DFT results

Crystal  Space group  System  Method  Remark  Result
chalcopyrite ZnSiAs2  I-42d  neutral Si vacancy, under -1% of biaxial strain in the (001) plane (on the ordered crystal's own axes), 32-atom cell, from the pure elements  PET-OMat-S+D3(BJ) (machine-learned potential)  -  formation energy 2.89 eV
InS  P63/mmc  sheet, 4 layers  PBE0@PBE  -  electron affinity 4.30 eV
MoN (molybdenum nitride)  -  (11-20)-oriented film, slab thickness of about 9 Å  GGA-PBE  -  work function 4.33 eV
InCu3O2  P2  -  GGA-PBE  doubtful  lattice constant a 4.685 Å
hcp Lu  -  (0001) surface, thickness t = 10.7 Å  PET-MAD-S 1.6 (machine-learned potential)  -  surface energy 1.24 J/m2
MgZn5O6  P3m1  -  GGA-PBE  -  electron effective mass 0.18 m_e
Pt5PdSi3  C2  -  GGA-PBE  -  bulk modulus 198 GPa
Al4SbAs2P  P-42m  -  PET-OMat-S+D3(BJ) (machine-learned potential)  -  formation energy -0.33 eV/atom
Ag4WO4 (silver tungsten oxide)  I4/mmm  -  HSE06@PBE  -  computed band gap 1.17 eV
Li2NbBiO6  R-3  -  GGA-PBE  -  lowest optical phonon at the zone centre (negative if imaginary) 116.2 cm⁻¹; mean electronic relative permittivity 6.966; long-wavelength refractive index (mean over directions) 2.639
Hg2SeTe  R3m  Cu substituting for Hg (next to 3 Se and 1 Te), 1 in 14  PBE+D3  doubtful: it includes the strain energy of another functional's geometry  substitution energy 0.37 eV
PdPtSTe  R3m  -  r2SCAN+D3(BJ)  -  density of states within about 0.4 eV of the Fermi level 0.512 states/eV per atom
InGaSeTe  Cm  atomically thin sheet, 1-layer  optB88-vdW  doubtful  electron affinity 4.60 eV
Ir-Al compound IrAl3  Pm-3m  (111) surface, thickness t = 13.3 Å  GGA-PBEsol  -  mean distance to the nearest neighbour 2.654 Å; distance between the film's outermost nuclei 11.28 Å; shortest distance between two atoms 2.623 Å
Fe2GeSi  P2_1  -  GGA-PBE  -  shortest distance between two atoms 2.299 Å
SiGeO4  C2221  -  GGA-PBEsol  -  volume 14.6 Å³/atom
CuAu-ordered Ga2PAs  -  -  GGA-PBEsol  -  lattice constant a 3.922 Å; lattice constant c 5.548 Å
InAlPAs  R3m  (11-20) surface, thickness t = 16.3 Å  r2SCAN+rVV10  -  electron affinity 4.08 eV
InGa2As3  Imm2  -  HSE06@PBE  -  computed smallest direct gap 1.013 eV
Tl2SnCl6 (thallium tin chloride)  Fm-3m  (111) surface, thickness t = 17.8 Å  PET-MAD-S 1.6 (machine-learned potential)  -  surface energy 0.08 J/m2
Ga2AlSb3 (gallium aluminum antimonide)  Imm2  (100) surface, thickness t = 8.8 Å  CHGNet 0.3.0 (machine-learned potential)  -  surface energy 0.26 J/m2
RuNiSi2 (ruthenium nickel silicide)  Pmn2_1  (100) surface, thickness t = 4.5 Å  r2SCAN+rVV10  doubtful  work function 4.74 eV
BiSb (bismuth antimonide)  R3m  (11-20) surface, thickness t = 6.7 Å  GGA-PBE  -  computed smallest direct gap 0.300 eV
Hf2ZrW2N5 (hafnium zirconium tungsten nitride)  Imm2  -  r²SCAN  -  volume 11.1 Å³/atom
Zn2SiGeN4  Pc  -  MACE-MPA-0 (machine-learned potential)  -  volume 11.2 Å³/atom
Zr2GeSi3N8  R-3m  -  revPBE  -  computed band gap 2.20 eV
HfO2 (hafnium oxide)  -  (100)-oriented film, thickness of about 8 Å, with substitution of the outermost O by S  HSE06@PBE  -  computed band gap 2.65 eV
CdHgSSe  P3m1  (11-20) surface, thickness t = 8.4 Å  PET-MAD-S 1.6 (machine-learned potential)  -  surface energy 0.26 J/m2
fcc Ir  -  neutral O in an interstitial position, supercell size: 27 atoms, reference: pure elements  SevenNet-0 (machine-learned potential)  -  formation energy 1.45 eV
Mg-Au compound Mg3Au  P6_3/mmc  (0001) surface, thickness t = 8.5 Å  GGA-PBEsol  -  density of states within about 0.2 eV of the Fermi level 0.392 states/eV per atom
MgSiN2  P3m1  (11-20) surface, thickness t = 7.7 Å  PET-OMat-S+D3(BJ) (machine-learned potential)  -  surface energy 1.36 J/m2
Au-In compound Au3In  Pmmn  -  r²SCAN  -  density of states within about 0.4 eV of the Fermi level 0.291 states/eV per atom